Task: estimate the DFT-PBEsol result for Ba2TiSnO6 (Fm-3m) (biaxially strained by -2.25% in the (001) plane).
Answer: volumetric mass density 6.930 g/cm3, mean NN distance 2.127 angstrom, d_min(Sn–first shell) 2.030 angstrom, longest Sn bond length in the first coordination shell 2.106 angstrom and lattice strain perpendicular to the (001) planes 1.623 %

Task: estimate the DFT-r2SCAN result for La4PTe3 (Cmmm).
Answer: volumetric mass density 6.154 g/cm3, mean NN distance 3.095 angstrom, a-axis length 9.151 angstrom, unit-cell edge length b 12.80 angstrom, c lattice constant 4.467 angstrom and average P-site bond length (6 nearest neighbors) 3.001 angstrom

Task: estimate the r2SCAN+rVV10 result for SnGeO3 (P-31m).
Answer: volumetric mass density 6.098 g/cm3, mean NN distance 2.023 angstrom, a-axis length 5.546 angstrom, c lattice constant 4.893 angstrom and mean radius of the first coordination shell around the oxygen site 2.006 angstrom

Q: What does DFT-r2SCAN give for Mg3Zr4Al (P4/mmm)?
A: The volumetric mass density is 4.560 g/cm3, the mean NN distance is 3.006 angstrom, the a-axis length is 3.502 angstrom, the c lattice constant is 13.80 angstrom and the average Zr-site bond length (14 nearest neighbors) is 3.218 angstrom.

Q: What does DFT-HSE06 give for Ba6SnO8 (Fm-3m) (biaxially strained by +3% in the (001) plane)?
A: The volumetric mass density is 5.521 g/cm3, the mean NN distance is 2.428 angstrom, the d_min(Sn–first shell) is 2.142 angstrom, the longest Sn bond length in the first coordination shell is 2.178 angstrom and the lattice strain perpendicular to the (001) planes is -2.180 %.

Task: estimate the DFT-r2SCAN result for SbTeSe3 (P21/m) (P = 4.5 GPa).
Answer: volumetric mass density 6.285 g/cm3, mean NN distance 2.684 angstrom, d_min(Se–first shell) 2.607 angstrom, longest Se bond length in the first coordination shell 3.451 angstrom and relative change in volume ΔV/V0 -16.49 %

Task: estimate the DFT-PBEsol result for B2 InY (Pm-3m).
Answer: volumetric mass density 6.686 g/cm3, mean NN distance 3.203 angstrom, a-axis length 3.699 angstrom and average In-site bond length (8 nearest neighbors) 3.203 angstrom
In experiments on InY (Pm-3m), a = 3.806 Å (CsCl type, 298 K).

Q: What does DFT-r2SCAN give for SrCaAu2Al2 (P-3m1)?
A: The volumetric mass density is 6.720 g/cm3, the mean NN distance is 2.853 angstrom, the a-axis length is 4.557 angstrom, the c lattice constant is 7.907 angstrom and the average Al-site bond length (3 nearest neighbors) is 2.631 angstrom.

Task: estimate the DFT-r2SCAN result for BaCuSeO6 (P312).
Answer: volumetric mass density 5.047 g/cm3, mean NN distance 1.908 angstrom, a-axis length 4.984 angstrom, c lattice constant 5.749 angstrom and average Se-site bond length (6 nearest neighbors) 1.795 angstrom

Task: estimate the r2SCAN+rVV10 result for SnReS4 (C2/m).
Answer: volumetric mass density 5.607 g/cm3, mean NN distance 2.446 angstrom, a-axis length 12.95 angstrom, unit-cell edge length b 3.578 angstrom, c lattice constant 6.327 angstrom and lattice angle β of the conventional cell 119.0 degrees

Q: What does r2SCAN+D3(BJ) give for Bi4O3Te3 (R3m)?
A: The volumetric mass density is 8.696 g/cm3, the mean NN distance is 2.688 angstrom, the a-axis length is 3.955 angstrom, the c lattice constant is 53.58 angstrom and the mean radius of the first coordination shell around the oxygen site is 2.613 angstrom.

Q: What does r2SCAN+D3(BJ) give for SrMn2O8 (P-3m1)?
A: The volumetric mass density is 3.227 g/cm3, the mean NN distance is 1.670 angstrom, the a-axis length is 6.231 angstrom, the c lattice constant is 4.981 angstrom and the average Sr-site bond length (6 nearest neighbors) is 2.487 angstrom.

Q: What does DFT-r2SCAN give for Hf3ZrP4O2 (Amm2)?
A: The volumetric mass density is 5.040 g/cm3, the mean NN distance is 2.172 angstrom, the a-axis length is 6.990 angstrom, the unit-cell edge length b is 6.976 angstrom, the c lattice constant is 10.57 angstrom and the average P-site bond length (4 nearest neighbors) is 2.576 angstrom.

Q: What does DFT-PBEsol give for KSbF6 (Fm-3m) ([001] axis strained uniaxially by +1%)?
A: The volumetric mass density is 2.443 g/cm3, the mean NN distance is 1.995 angstrom, the d_min(F–first shell) is 1.907 angstrom, the longest F bond length in the first coordination shell is 1.907 angstrom and the mean ε_trans is -0.070 %.
Experiment gives unstrained KSbF6 (cubic, Ia-3) a density of 3.457 g/cm³.

Task: estimate the DFT-PBEsol result for PaRu2In (Fm-3m) (biaxially strained by -0.8% in the (001) plane).
Answer: volumetric mass density 12.66 g/cm3, mean NN distance 2.858 angstrom, d_min(Pa–first shell) 2.858 angstrom, longest Pa bond length in the first coordination shell 2.858 angstrom and lattice strain perpendicular to the (001) planes 1.532 %

Task: estimate the DFT-r2SCAN result for Mo2RuNiSi2 (F-43m).
Answer: volumetric mass density 7.373 g/cm3, mean NN distance 2.437 angstrom and a-axis length 11.37 angstrom

Task: estimate the DFT-r2SCAN result for TiNbInC (P-3m1).
Answer: volumetric mass density 7.210 g/cm3, mean NN distance 2.371 angstrom, a-axis length 3.151 angstrom, c lattice constant 14.33 angstrom and average Ti-site bond length (3 nearest neighbors) 2.130 angstrom

Q: What does DFT-r2SCAN give for Cs2SrSnGeS4 (Cm)?
A: The volumetric mass density is 4.000 g/cm3, the mean NN distance is 2.745 angstrom, the a-axis length is 17.66 angstrom, the unit-cell edge length b is 4.051 angstrom, the c lattice constant is 8.791 angstrom and the lattice angle β of the conventional cell is 117.3 degrees.

Task: estimate the DFT-HSE06 result for Cd2MgSe3 (Immm).
Answer: volumetric mass density 6.058 g/cm3, mean NN distance 2.785 angstrom, a-axis length 3.974 angstrom, unit-cell edge length b 5.619 angstrom, c lattice constant 11.93 angstrom and average Cd-site bond length (6 nearest neighbors) 2.829 angstrom

Task: estimate the r2SCAN+rVV10 result for PtSeBr (C2/m).
Answer: volumetric mass density 7.818 g/cm3, mean NN distance 2.428 angstrom, a-axis length 13.15 angstrom, unit-cell edge length b 3.563 angstrom, c lattice constant 7.669 angstrom and lattice angle β of the conventional cell 123.2 degrees

Q: What does DFT-r2SCAN give for Sn3Si (I-42d)?
A: The volumetric mass density is 6.468 g/cm3, the mean NN distance is 2.839 angstrom, the a-axis length is 7.961 angstrom, the c lattice constant is 6.225 angstrom and the average Si-site bond length (6 nearest neighbors) is 2.872 angstrom.

Q: What does DFT-PBEsol give for HgCdTe2 (P63mc)?
A: The volumetric mass density is 6.848 g/cm3, the mean NN distance is 2.815 angstrom, the a-axis length is 4.601 angstrom, the c lattice constant is 15.03 angstrom and the average Cd-site bond length (4 nearest neighbors) is 2.813 angstrom.

Q: What does DFT-PBEsol give for NbPt2Co (P4/mmm)?
A: The volumetric mass density is 15.85 g/cm3, the mean NN distance is 2.696 angstrom, the a-axis length is 3.813 angstrom, the c lattice constant is 3.905 angstrom and the average Pt-site bond length (12 nearest neighbors) is 2.718 angstrom.

Task: estimate the DFT-r2SCAN result for AgNi3Cu2 (P-3m1).
Answer: volumetric mass density 9.565 g/cm3, mean NN distance 2.513 angstrom, a-axis length 5.129 angstrom, c lattice constant 6.264 angstrom and average Ag-site bond length (12 nearest neighbors) 2.578 angstrom

Q: What does DFT-PBEsol give for V6NiBi2 (P-62m)?
A: The volumetric mass density is 9.181 g/cm3, the mean NN distance is 2.475 angstrom, the a-axis length is 7.088 angstrom, the c lattice constant is 3.252 angstrom and the mean radius of the first coordination shell around the vanadium site is 2.838 angstrom.

Q: What does DFT-r2SCAN give for NbCu3Al2 (P63/mmc)?
A: The volumetric mass density is 6.824 g/cm3, the mean NN distance is 2.495 angstrom, the a-axis length is 4.116 angstrom, the c lattice constant is 11.20 angstrom and the average Nb-site bond length (14 nearest neighbors) is 2.809 angstrom.

Task: estimate the DFT-HSE06 result for Y2PtZnO6 (R-3).
Answer: volumetric mass density 7.372 g/cm3, mean NN distance 2.054 angstrom, a-axis length 5.578 angstrom, c lattice constant 13.40 angstrom and average Pt-site bond length (6 nearest neighbors) 2.004 angstrom

Q: What does DFT-PBEsol give for UFe6Ge6 (P6/mmm)?
A: The volumetric mass density is 9.630 g/cm3, the mean NN distance is 2.491 angstrom, the a-axis length is 5.006 angstrom, the c lattice constant is 8.016 angstrom and the average Fe-site bond length (10 nearest neighbors) is 2.513 angstrom.

Task: estimate the DFT-r2SCAN result for Ti2Al3Ir3 (R-3m).
Answer: volumetric mass density 10.58 g/cm3, mean NN distance 2.619 angstrom, a-axis length 5.566 angstrom, c lattice constant 26.45 angstrom and average Ir-site bond length (12 nearest neighbors) 2.733 angstrom

Task: estimate the DFT-r2SCAN result for Pd4LiAg2 (Immm).
Answer: volumetric mass density 10.05 g/cm3, mean NN distance 2.721 angstrom, a-axis length 2.778 angstrom, unit-cell edge length b 3.965 angstrom, c lattice constant 19.45 angstrom and average Li-site bond length (12 nearest neighbors) 2.758 angstrom

Q: What does DFT-PBEsol give for EuLaPd2As2 (P-3m1)?
A: The volumetric mass density is 8.443 g/cm3, the mean NN distance is 2.717 angstrom, the a-axis length is 4.311 angstrom, the c lattice constant is 7.988 angstrom and the average Eu-site bond length (12 nearest neighbors) is 3.181 angstrom.

Task: estimate the DFT-PBEsol result for Ir5Ge (C2/m).
Answer: volumetric mass density 20.24 g/cm3, mean NN distance 2.702 angstrom, a-axis length 4.714 angstrom, unit-cell edge length b 8.173 angstrom, c lattice constant 4.678 angstrom and lattice angle β of the conventional cell 109.7 degrees